{"compound": "loss of one H atom from adsorbed CHCHC(O)CCHC to the Mo(110) surface, leaving CCHC(O)CCHC* and H*", "method": "harmonic transition-state theory on optB88-vdW//rev-vdW-DF2", "remark": "the same calculation in rev-vdW-DF2 missed its lab check on barriers", "log10 kf(200 °C) in s⁻¹": 4.5, "log10 kf(300 °C) in s⁻¹": 6.1, "log10 kf(400 °C) in s⁻¹": 7.1, "log₁₀(k_−1/s⁻¹), reverse step, per site with θ = 1 for each reacting adsorbate, T = 300 °C": 3.5}
{"compound": "surface step Si3H8* + Cl* → SiH3SiH2SiH2* + HCl* on the Ni/Si-terminated (111) face of NiSi", "method": "harmonic transition-state theory on r2SCAN+rVV10//rev-vdW-DF2", "remark": "the same calculation in rev-vdW-DF2 missed its lab check on barriers", "log10 of the site-normalized forward rate constant in s⁻¹ at unit coverages, 200 °C": -1.3, "log10 of the site-normalized forward rate constant in s⁻¹ at unit coverages, 300 °C": 1.0, "log10 of the site-normalized forward rate constant in s⁻¹ at unit coverages, 400 °C": 2.6, "log₁₀(k_−1/s⁻¹), reverse step, per site with θ = 1 for each reacting adsorbate, T = 300 °C": 7.1}